Computed values

At the rev-vdW-DF2 level, CHCCHCHCCH on Ru(10$\bar{1}$1) (remark: this method missed its lab check on binding energies) shows an adsorption free energy in the harmonic approximation at 200 °C and 10 Pa of -5.31 eV, an adsorption free energy in the harmonic approximation at 300 °C and 10 Pa of -4.98 eV and an adsorption free energy in the harmonic approximation at 400 °C and 10 Pa of -4.66 eV.
According to rev-vdW-DF2, HMe-amd adsorbed on Ni/Si-terminated NiSi(111) (HMe-amd: N,N'-dimethylacetamidine) (remark: this method missed its lab check on binding energies) has an adsorption free energy in the harmonic approximation at 200 °C and 10 Pa of -0.89 eV, an adsorption free energy in the harmonic approximation at 300 °C and 10 Pa of -0.57 eV and an adsorption free energy in the harmonic approximation at 400 °C and 10 Pa of -0.25 eV.
At the r²SCAN+rVV10//rev-vdW-DF2 level, Ni(tmeda)Cl2 adsorbed on Si-terminated NiSi2(111) (tmeda: tetramethylethylenediamine) (remark: the same calculation in rev-vdW-DF2 missed its lab check on binding energies; may be bound too weakly, as this method favours another spin; some starts fell apart, so it may be short-lived) shows an adsorption free energy in the harmonic approximation at 200 °C and 10 Pa of -0.07 eV, an adsorption free energy in the harmonic approximation at 300 °C and 10 Pa of 0.19 eV and an adsorption free energy in the harmonic approximation at 400 °C and 10 Pa of 0.44 eV.
At the r²SCAN+rVV10//rev-vdW-DF2 level, CH$_3$NH$_2$ on W(110) (remark: the same calculation in rev-vdW-DF2 missed its lab check on binding energies) shows an adsorption free energy in the harmonic approximation at 200 °C and 10 Pa of -0.28 eV, an adsorption free energy in the harmonic approximation at 300 °C and 10 Pa of -0.04 eV and an adsorption free energy in the harmonic approximation at 400 °C and 10 Pa of 0.21 eV.
According to optB88-vdW//rev-vdW-DF2, Si-terminated TiSi(210) (lattice constants b < c < a) with adsorbed SiBr$_2$Cl$_2$ (remark: the same calculation in rev-vdW-DF2 missed its lab check on binding energies) has an adsorption free energy in the harmonic approximation at 200 °C and 10 Pa of 0.48 eV, an adsorption free energy in the harmonic approximation at 300 °C and 10 Pa of 0.74 eV and an adsorption free energy in the harmonic approximation at 400 °C and 10 Pa of 0.99 eV.
At the optB88-vdW//rev-vdW-DF2 level, AlH$_2$F adspecies on the Al termination of Al$_3$Ti(110) (remark: the same calculation in rev-vdW-DF2 missed its lab check on binding energies) shows an adsorption free energy in the harmonic approximation at 200 °C and 10 Pa of -0.51 eV, an adsorption free energy in the harmonic approximation at 300 °C and 10 Pa of -0.25 eV and an adsorption free energy in the harmonic approximation at 400 °C and 10 Pa of 0.00 eV.
According to r²SCAN+rVV10//rev-vdW-DF2, SiH$_3$OC(CH$_3$)(CHC(CH$_3$)(O))* on Ir(111) (remark: the same calculation in rev-vdW-DF2 missed its lab check on binding energies; a lower, chelated state may have been missed) has an adsorption free energy in the harmonic approximation at 200 °C and 10 Pa of -0.59 eV, an adsorption free energy in the harmonic approximation at 300 °C and 10 Pa of -0.29 eV and an adsorption free energy in the harmonic approximation at 400 °C and 10 Pa of 0.00 eV.
At the rev-vdW-DF2 level, C$_2$H$_6$ adsorbed on IrAl(110) exposing both Al and Ir atoms (remark: this method missed its lab check on binding energies) shows an adsorption free energy in the harmonic approximation at 200 °C and 10 Pa of 0.72 eV, an adsorption free energy in the harmonic approximation at 300 °C and 10 Pa of 0.90 eV and an adsorption free energy in the harmonic approximation at 400 °C and 10 Pa of 1.09 eV.
According to RPBE//rev-vdW-DF2, CH$_2$CCHCCH on Mo(321) (remark: the same calculation in rev-vdW-DF2 missed its lab check on binding energies) has an adsorption free energy in the harmonic approximation at 200 °C and 10 Pa of -2.98 eV, an adsorption free energy in the harmonic approximation at 300 °C and 10 Pa of -2.66 eV and an adsorption free energy in the harmonic approximation at 400 °C and 10 Pa of -2.34 eV.
According to optB88-vdW//rev-vdW-DF2, SiH3OC(CH3)(CHC(CH3)(O)) adsorbed on Rh(211) (remark: the same calculation in rev-vdW-DF2 missed its lab check on binding energies; a lower, chelated state may have been missed) has an adsorption free energy in the harmonic approximation at 200 °C and 10 Pa of -1.00 eV, an adsorption free energy in the harmonic approximation at 300 °C and 10 Pa of -0.71 eV and an adsorption free energy in the harmonic approximation at 400 °C and 10 Pa of -0.41 eV.
At the optB88-vdW//rev-vdW-DF2 level, Hacac adsorbed on Sc/Si-terminated ScSi(010) (axes c < a < b) (Hacac: acetylacetone (enol)) (remark: the same calculation in rev-vdW-DF2 missed its lab check on binding energies; the program warned about an electronic state) shows an adsorption free energy in the harmonic approximation at 200 °C and 10 Pa of -1.52 eV, an adsorption free energy in the harmonic approximation at 300 °C and 10 Pa of -1.22 eV and an adsorption free energy in the harmonic approximation at 400 °C and 10 Pa of -0.92 eV.
At the rev-vdW-DF2 level, HCN on Cu(111) (remark: this method missed its lab check on binding energies) shows an adsorption free energy in the harmonic approximation at 200 °C and 10 Pa of 0.69 eV, an adsorption free energy in the harmonic approximation at 300 °C and 10 Pa of 0.90 eV and an adsorption free energy in the harmonic approximation at 400 °C and 10 Pa of 1.11 eV.
According to rev-vdW-DF2, C2H4 adsorbed on Al/Sc-terminated Al3Sc(111) (remark: this method missed its lab check on binding energies) has an adsorption free energy in the harmonic approximation at 200 °C and 10 Pa of 0.22 eV, an adsorption free energy in the harmonic approximation at 300 °C and 10 Pa of 0.47 eV and an adsorption free energy in the harmonic approximation at 400 °C and 10 Pa of 0.72 eV.
At the r²SCAN+rVV10//rev-vdW-DF2 level, the CH(CH$_2$CH$_3$)CH$_2$CH$_2$CH$_2$CH$_2$ ring adsorbed on Al/Co-terminated CoAl(110) (remark: the same calculation in rev-vdW-DF2 missed its lab check on binding energies; the slab's lower magnetic state isn't used) shows an adsorption free energy in the harmonic approximation at 200 °C and 10 Pa of 0.40 eV, an adsorption free energy in the harmonic approximation at 300 °C and 10 Pa of 0.67 eV and an adsorption free energy in the harmonic approximation at 400 °C and 10 Pa of 0.93 eV.
According to optB88-vdW//rev-vdW-DF2, CH$_3$Cl on Co(0001) (remark: the same calculation in rev-vdW-DF2 missed its lab check on binding energies) has an adsorption free energy in the harmonic approximation at 200 °C and 10 Pa of 0.57 eV, an adsorption free energy in the harmonic approximation at 300 °C and 10 Pa of 0.78 eV and an adsorption free energy in the harmonic approximation at 400 °C and 10 Pa of 0.99 eV.
At the r²SCAN+rVV10//rev-vdW-DF2 level, SiCl$_3$N(CH$_3$)$_2$ adsorbate on the silicon-terminated (111) face of TiSi$_2$ in the C54 structure (remark: the same calculation in rev-vdW-DF2 missed its lab check on binding energies) shows an adsorption free energy in the harmonic approximation at 200 °C and 10 Pa of 0.68 eV, an adsorption free energy in the harmonic approximation at 300 °C and 10 Pa of 0.95 eV and an adsorption free energy in the harmonic approximation at 400 °C and 10 Pa of 1.22 eV.
At the rev-vdW-DF2 level, SiCl3OH adsorbed on Si-terminated Mo5Si3(110) (remark: this method missed its lab check on binding energies) shows an adsorption free energy in the harmonic approximation at 200 °C and 10 Pa of 0.78 eV, an adsorption free energy in the harmonic approximation at 300 °C and 10 Pa of 1.03 eV and an adsorption free energy in the harmonic approximation at 400 °C and 10 Pa of 1.29 eV.
At the r²SCAN+rVV10//rev-vdW-DF2 level, Rh(acac)(CO)2 adsorbed on Al/Rh-terminated RhAl(110) (acac: acetylacetonate) (remark: the same calculation in rev-vdW-DF2 missed its lab check on binding energies) shows an adsorption free energy in the harmonic approximation at 200 °C and 10 Pa of -1.66 eV, an adsorption free energy in the harmonic approximation at 300 °C and 10 Pa of -1.33 eV and an adsorption free energy in the harmonic approximation at 400 °C and 10 Pa of -1.01 eV.
According to RPBE//rev-vdW-DF2, SiO adsorbed on Si-terminated CoSi2(111) (remark: the same calculation in rev-vdW-DF2 missed its lab check on binding energies) has an adsorption free energy in the harmonic approximation at 200 °C and 10 Pa of -0.68 eV, an adsorption free energy in the harmonic approximation at 300 °C and 10 Pa of -0.43 eV and an adsorption free energy in the harmonic approximation at 400 °C and 10 Pa of -0.18 eV.
At the rev-vdW-DF2 level, SiBr$_3$I on Si-terminated tetragonal MoSi$_2$(112) (remark: this method missed its lab check on binding energies; an adsorbate has partly split) shows an adsorption free energy in the harmonic approximation at 200 °C and 10 Pa of 0.19 eV, an adsorption free energy in the harmonic approximation at 300 °C and 10 Pa of 0.44 eV and an adsorption free energy in the harmonic approximation at 400 °C and 10 Pa of 0.68 eV.
At the r²SCAN+rVV10//rev-vdW-DF2 level, SiBr$_3$Cl adspecies on the Si termination of NbSi$_2$(10$\bar{1}$2) (remark: the same calculation in rev-vdW-DF2 missed its lab check on binding energies) shows an adsorption free energy in the harmonic approximation at 200 °C and 10 Pa of 0.80 eV, an adsorption free energy in the harmonic approximation at 300 °C and 10 Pa of 1.06 eV and an adsorption free energy in the harmonic approximation at 400 °C and 10 Pa of 1.32 eV.
At the optB88-vdW//rev-vdW-DF2 level, IrF$_5$(ads) on IrSi(011) (b < a < c setting) with outermost Si layer (remark: the same calculation in rev-vdW-DF2 missed its lab check on binding energies; some starts fell apart, so it may be short-lived) shows an adsorption free energy in the harmonic approximation at 200 °C and 10 Pa of -4.38 eV, an adsorption free energy in the harmonic approximation at 300 °C and 10 Pa of -4.09 eV and an adsorption free energy in the harmonic approximation at 400 °C and 10 Pa of -3.79 eV.
At the rev-vdW-DF2 level, HCN on Al-terminated gamma-TiAl(110) (remark: this method missed its lab check on binding energies) shows an adsorption free energy in the harmonic approximation at 200 °C and 10 Pa of -1.28 eV, an adsorption free energy in the harmonic approximation at 300 °C and 10 Pa of -1.03 eV and an adsorption free energy in the harmonic approximation at 400 °C and 10 Pa of -0.77 eV.
According to optB88-vdW//rev-vdW-DF2, HI adsorbed on N/Ti-terminated TiN(100) (remark: the same calculation in rev-vdW-DF2 missed its lab check on binding energies) has an adsorption free energy in the harmonic approximation at 200 °C and 10 Pa of 0.63 eV, an adsorption free energy in the harmonic approximation at 300 °C and 10 Pa of 0.84 eV and an adsorption free energy in the harmonic approximation at 400 °C and 10 Pa of 1.05 eV.
At the r²SCAN+rVV10//rev-vdW-DF2 level, AlH(CH$_3$)$_2$ adspecies on the Al termination of RuAl(100) (remark: the same calculation in rev-vdW-DF2 missed its lab check on binding energies) shows an adsorption free energy in the harmonic approximation at 200 °C and 10 Pa of -0.79 eV, an adsorption free energy in the harmonic approximation at 300 °C and 10 Pa of -0.50 eV and an adsorption free energy in the harmonic approximation at 400 °C and 10 Pa of -0.22 eV.
According to optB88-vdW//rev-vdW-DF2, CH3NH2 adsorbed on Si-terminated tetragonal WSi2(112) (remark: the same calculation in rev-vdW-DF2 missed its lab check on binding energies) has an adsorption free energy in the harmonic approximation at 200 °C and 10 Pa of 0.00 eV, an adsorption free energy in the harmonic approximation at 300 °C and 10 Pa of 0.25 eV and an adsorption free energy in the harmonic approximation at 400 °C and 10 Pa of 0.49 eV.
At the optB88-vdW//rev-vdW-DF2 level, adsorbed SiF$_3$I on the Si-terminated (011) surface of MnP-type RhSi (axis convention b < a < c) (remark: the same calculation in rev-vdW-DF2 missed its lab check on binding energies) shows an adsorption free energy in the harmonic approximation at 200 °C and 10 Pa of 0.69 eV, an adsorption free energy in the harmonic approximation at 300 °C and 10 Pa of 0.93 eV and an adsorption free energy in the harmonic approximation at 400 °C and 10 Pa of 1.17 eV.
At the optB88-vdW//rev-vdW-DF2 level, CH3Cl adsorbed on Si/Ti-terminated Ti5Si3(0001) (remark: the same calculation in rev-vdW-DF2 missed its lab check on binding energies; the program warned about an electronic state; some starts fell apart, so it may be short-lived) shows an adsorption free energy in the harmonic approximation at 200 °C and 10 Pa of 0.32 eV, an adsorption free energy in the harmonic approximation at 300 °C and 10 Pa of 0.54 eV and an adsorption free energy in the harmonic approximation at 400 °C and 10 Pa of 0.75 eV.
At the RPBE//rev-vdW-DF2 level, Si-terminated HfSi(210) (lattice constants b < c < a) with adsorbed O$_2$ (remark: the same calculation in rev-vdW-DF2 missed its lab check on binding energies; some starts fell apart, so it may be short-lived) shows an adsorption free energy in the harmonic approximation at 200 °C and 10 Pa of -0.88 eV, an adsorption free energy in the harmonic approximation at 300 °C and 10 Pa of -0.64 eV and an adsorption free energy in the harmonic approximation at 400 °C and 10 Pa of -0.41 eV.
According to r²SCAN+rVV10//rev-vdW-DF2, N2 adsorbed on Si-terminated TaSi2(10-12) (remark: the same calculation in rev-vdW-DF2 missed its lab check on binding energies) has an adsorption free energy in the harmonic approximation at 200 °C and 10 Pa of 0.70 eV, an adsorption free energy in the harmonic approximation at 300 °C and 10 Pa of 0.93 eV and an adsorption free energy in the harmonic approximation at 400 °C and 10 Pa of 1.15 eV.
At the r²SCAN+rVV10//rev-vdW-DF2 level, HI adsorbed on Ru/Si-terminated CsCl-type RuSi(110) (remark: the same calculation in rev-vdW-DF2 missed its lab check on binding energies) shows an adsorption free energy in the harmonic approximation at 200 °C and 10 Pa of 0.42 eV, an adsorption free energy in the harmonic approximation at 300 °C and 10 Pa of 0.63 eV and an adsorption free energy in the harmonic approximation at 400 °C and 10 Pa of 0.85 eV.